1. lone Cl ad-atom directly on RuAl(110), with no layer in between: transition-state theory on r2SCAN+rVV10 with rev-vdW-DF2's prefactor (remark: this method missed its lab check on barriers; the program warned about an electronic state; the slab's magnetism may be an artefact) rate per path of hopping in the easiest direction (25 °C) 1.1e+08 s⁻¹, rate per path of hopping in the easiest direction (100 °C) 8.2e+08 s⁻¹, rate per path of hopping in the easiest direction (250 °C) 8.4e+09 s⁻¹, rate per path of hopping in the easiest direction (400 °C) 3.1e+10 s⁻¹
2. am-SiO₂ with a surface OH concentration of 4.1 per nm², Ge atom (in GeH2; bonded to 2 H, and to 2 O of the surface) of the adsorbed product of the step O-H* + O-GeH3* → (O)2GeH2* + H2 (earlier: Ge2H6 binds at O-H and loses GeH3 as GeH4; GeH3 = germyl), coverage 0.69 per nm²: r2SCAN ΔSCF on r2SCAN+rVV10 geometries (remark: its lab check passed, but had no case like this; one small patch, and a learned potential made the glass; the surface is metastable, as it has a lower form; a 3p hole stands in for the 3d one; the product may have lower forms) core-level Ge 3d5/2 binding energy (from the vacuum level of the adsorbate-free surface, calibrated to one measured line) 37.83 eV
3. a Ga dangling bond (backed by three N) with Zn in place of the Ga near the interface of Al2O3 on Al0.25Ga0.75N(0001), 0.8 Å into the Al0.25Ga0.75N from interface 1, the Ga face, (0001), of Al0.25Ga0.75N against Al2O3: HISS (remark: one site in one model; shallow levels aren't counted) stable charge across the gap of Al0.25Ga0.75N 0.00 e
4. hydroxylated monoclinic ZrO2(001), with 7.5 bridging OH per nm², band of the bend of OH bonded to two Zr (the 4th highest in wavenumber of 4 such; one mode per cell) at the reacting site after the step O-H* + MoO2Cl2 → O-MoO2Cl* + HCl, 1.1 nm² cell: DFT (PBEsol) (remark: such values missed their lab check in r2SCAN+rVV10; the product may have lower forms; less sure, as it couples to atoms that were held) harmonic wavenumber 675 cm-1
5. hydroxylated hexagonal La2O3(0001), with 10.0 OH per nm², surface O atom (bonded to H and 2 La, and to Hf of the adsorbate; 0.1 Å below the adsorbate-free surface's top heavy atom) beside the adsorbed product of the step O-Hf(C5H5)(NMe2)2* + H2O → O-Hf(C5H5)(NMe2)(OH)* + HNMe2 (earlier: HfCp(NMe2)3 binds at O-H and loses NMe2 as HNMe2), coverage 0.83 per nm²: r2SCAN on r2SCAN+rVV10 geometries (remark: one of several forms of this termination; the surface is metastable, as it has a lower form; the product may have lower forms; a little less sure, as it converged slowly) Bader charge of O (with the core hole, counting its charge) -0.86 e
6. a-In–Ga–Zn–O with cation ratio In:Ga:Zn = 5:1:6, O atom (bonded to 2 In, 1 Ga and 1 Zn; 3.94 Å from the defect) at an O vacancy with one H 2.7 Å away (charge -1; as H on metal; the missing O was bonded to 1 In and 3 Zn; the metals nearest to the vacant site are Zn at 1.6 Å, Zn at 1.8 Å, In at 2.0 Å, Zn at 2.2 Å and Zn at 3.1 Å): r2SCAN meta-GGA (remark: not checked against measurements; a learned potential made the glass; it may ionize in a larger cell; metals trap two of the electrons, and in HSE06 such forms are almost never as stable as charge +1; without the cell's charged background, about 0.2 eV higher per unit of positive charge; with the core hole its sign may differ) initial-state O 1s binding-energy shift (relative to its element's mean in the defect-free film) 0.07 eV, initial-state O 1s binding-energy shift (relative to the same atom without the defect) -0.01 eV
7. amorphous In-Ga oxide (In:Ga = 3:1), O atom (bonded to 3 In and 1 Ga at 1.96 to 2.24 Å), defect-free, quenched sample 8: r2SCAN meta-GGA (remark: such values missed their lab check; a learned potential made the glass) quadrupole coupling C_Q of ¹⁷O -3.08 MHz, field-gradient asymmetry η 0.14
8. near-interface O vacancy in Si₄O₅N₂/Si(001), 4.7 Å into the amorphous Si4O5N2 from interface 1: r2SCAN meta-GGA (remark: one site in one model; the defect moves or rebonds away from this site; its rebonding leaves an atom further out short of a bond; the same calculation in HSE06 missed its lab check) transition level above valence band of Si (+1/0) 0.10 eV
9. 4H-SiC (space group P63mc), Mg on Si's site next to vanadium (V, which isn't a vacancy) on Si's site, 4H polytype, charge -1, on the Si site with 4 C at 1.88 to 1.89 Å and the Si site with 4 C at 1.89 to 1.90 Å, atom: V with 4 C at 1.82 to 1.96 Å, part of the defect: r2SCAN ΔSCF (remark: such values missed their lab check, which had only other elements) initial-state part of the V 2p shift (relative to vanadium (V, which isn't a vacancy) on Si's site at charge +1) -1.17 eV
10. silicon (100) surface in the 2×1 reconstruction with one fluorine atom bonded to each dimer atom, F atom (in C4F5; bonded to C; F-C 1.31 Å; one of 4 alike) of reacted hexafluorobutadiene (split into C4F5 (on Si) and F (on Si)), coverage 0.85 per nm²: r2SCAN ΔSCF on r2SCAN+rVV10 geometries (remark: not checked against measurements; other products may be lower) core-level F 1s binding-energy shift (relative to F bonded to C in gaseous C4F6, F-C 1.31 Å) -0.86 eV, initial-state part of the F 1s shift (relative to F bonded to C in gaseous C4F6, F-C 1.31 Å) 0.37 eV, final-state (screening) part of the F 1s shift (relative to F bonded to C in gaseous C4F6, F-C 1.31 Å) -1.23 eV
11. adsorbate-free monoclinic HfO₂(1̄11), band of the antisymmetric Si-C stretch of CH3 bonded to Si (mixed with the rock of CH3 bonded to Si; 2 modes per cell) at the reacting site after the step SiMe3(NMe2) → SiMe3* + NMe2*, 1.3 nm² cell: DFT (PBEsol) (remark: not checked against measurements; the product may have lower forms) infrared intensity (per cell, field normal to the surface) 0.1 km/mol
12. cubic Rh (space group Fm3̄m), substitutional-interstitial Cu-C pair (Cu on the Rh site), 108-site supercell, 2.01 Å apart, sharing 4 host neighbours, C beside 5 Rh: r2SCAN meta-GGA change in the relaxation volume on pairing -0.4 Å³, largest displacement of a host atom 0.10 Å, Bader charge of Cu 0.33 e, shortest Cu-Rh distance 2.64 Å, displacement of Cu off the lattice site 0.08 Å, Bader charge of C -0.59 e